DFT results

Task: estimate the r2SCAN meta-GGA result for hexagonal ZrCoIn (P$\bar{6}$2m, no. 189).
Answer: average Bader charge of Zr 1.40 e, average Bader charge of Co -1.06 e and average Bader charge of In -0.34 e

Q: What does r2SCAN+U give for Tutton salt Cs$_{2}$Fe(SO$_{4}$)$_{2}$·6H$_{2}$O?
A: The average Bader charge of Cs is 0.91 e, the average Bader charge of Fe is 1.56 e, the average Bader charge of H is 0.64 e, the average Bader charge of S is 4.06 e and the average Bader charge of O is -1.37 e.

Q: What does r2SCAN meta-GGA give for Gd2InGe2 (P4/mbm)?
A: The average Bader charge of Gd is 1.43 e, the average Bader charge of In is -0.36 e and the average Bader charge of Ge is -1.25 e.

Task: estimate the r2SCAN meta-GGA result for tetragonal MgMnCu$_{4}$Al$_{2}$ (I4$_{1}$/amd, no. 141).
Answer: average Bader charge of Mg 1.60 e, average Bader charge of Mn 0.59 e, average Bader charge of Cu -1.13 e and average Bader charge of Al 1.17 e

Q: What does r2SCAN meta-GGA give for CaLaAl3O7 (P21)?
A: The average Bader charge of Ca is 1.65 e, the average Bader charge of La is 2.22 e, the average Bader charge of Al is 2.55 e and the average Bader charge of O is -1.65 e.

Task: estimate the r2SCAN meta-GGA result for orthorhombic Cr$_{2}$CoRu (Pmmm, no. 47).
Answer: average Bader charge of Cr 0.48 e, average Bader charge of Co -0.15 e and average Bader charge of Ru -0.81 e

Q: What does r2SCAN meta-GGA give for cubic MgNiRhSb (F$\bar{4}$3m, no. 216)?
A: The average Bader charge of Mg is 1.62 e, the average Bader charge of Ni is -0.40 e, the average Bader charge of Rh is -1.17 e and the average Bader charge of Sb is -0.05 e.

Task: estimate the r2SCAN meta-GGA result for tetragonal Y$_{3}$AgGa$_{2}$ (P4/mmm, no. 123).
Answer: average Bader charge of Y 1.51 e, average Bader charge of Ag -1.45 e and average Bader charge of Ga -1.54 e

Task: estimate the r2SCAN meta-GGA result for Rh5ZnGa6 (Immm).
Answer: average Bader charge of Rh -0.70 e, average Bader charge of Zn 0.32 e and average Bader charge of Ga 0.53 e

Q: What does r2SCAN+rVV10 give for monoclinic Y$_{4}$CuAt$_{5}$ (C2/m, no. 12)?
A: The average Bader charge of Y is 1.60 e, the average Bader charge of Cu is -2.70 e and the average Bader charge of At is -0.74 e.

Task: estimate the r2SCAN+rVV10 result for orthorhombic BaBeBr$_{4}$ (Pnna, no. 52).
Answer: average Bader charge of Ba 1.58 e, average Bader charge of Be 1.69 e and average Bader charge of Br -0.82 e

Q: What does r2SCAN meta-GGA give for rhombohedral Bi$_{6}$SnO$_{12}$ (R$\bar{3}$, no. 148)?
A: The average Bader charge of Bi is 2.03 e, the average Bader charge of Sn is 2.57 e and the average Bader charge of O is -1.23 e.

Task: estimate the r2SCAN meta-GGA result for La2Ir2Cu (C2/c).
Answer: average Bader charge of La 1.39 e, average Bader charge of Ir -1.28 e and average Bader charge of Cu -0.23 e

Q: What does r2SCAN meta-GGA give for SrCaPd5As2 (P4/mmm)?
A: The average Bader charge of Sr is 1.45 e, the average Bader charge of Ca is 1.36 e, the average Bader charge of Pd is -0.45 e and the average Bader charge of As is -0.27 e.

Task: estimate the r2SCAN+rVV10 result for monoclinic C$_{10}$H$_{12}$CoN$_{6}$O$_{6}$ (C2/c, no. 15).
Answer: average Bader charge of Co 1.45 e, average Bader charge of C 0.90 e, average Bader charge of O -1.26 e, average Bader charge of N -1.31 e and average Bader charge of H 0.41 e

Q: What does r2SCAN+rVV10 give for C8H11Cl2N3O4 (P-1)?
A: The average Bader charge of C is 0.89 e, the average Bader charge of H is 0.21 e, the average Bader charge of O is -1.21 e, the average Bader charge of N is -1.35 e and the average Bader charge of Cl is -0.24 e.

Q: What does r2SCAN meta-GGA give for La2Pt9In (Cmmm)?
A: The average Bader charge of La is 1.77 e, the average Bader charge of Pt is -0.48 e and the average Bader charge of In is 0.83 e.

Q: What does r2SCAN meta-GGA give for SrMg (Cmcm)?
A: The average Bader charge of Sr is 1.15 e and the average Bader charge of Mg is -1.15 e.

Q: What does r2SCAN+rVV10 give for GeSeBr (C2/m)?
A: The average Bader charge of Ge is 0.91 e, the average Bader charge of Se is -0.50 e and the average Bader charge of Br is -0.41 e.

Task: estimate the r2SCAN+rVV10 result for monoclinic CsAlPo$_{2}$ (C2/c, no. 15).
Answer: average Bader charge of Cs 0.77 e, average Bader charge of Al 1.80 e and average Bader charge of Po -1.29 e

Task: estimate the r2SCAN+rVV10 result for triclinic VSbO$_{2}$F$_{6}$ (P$\bar{1}$, no. 2).
Answer: average Bader charge of V 2.45 e, average Bader charge of Sb 3.34 e, average Bader charge of O -0.97 e and average Bader charge of F -0.64 e

Task: estimate the r2SCAN+U result for orthorhombic Ba$_{3}$Cr$_{2}$TaO$_{9}$ (Ama2, no. 40).
Answer: average Bader charge of Ba 1.60 e, average Bader charge of Cr 1.94 e, average Bader charge of Ta 2.96 e and average Bader charge of O -1.29 e

Task: estimate the r2SCAN meta-GGA result for tetragonal La$_{2}$FeIn$_{8}$ (P4/mmm, no. 123).
Answer: average Bader charge of La 1.23 e, average Bader charge of Fe -0.08 e and average Bader charge of In -0.30 e

Task: estimate the r2SCAN meta-GGA result for tetragonal Pt$_{9}$ZnAl$_{2}$ (P4/mmm, no. 123).
Answer: average Bader charge of Pt -0.57 e, average Bader charge of Zn 0.79 e and average Bader charge of Al 2.19 e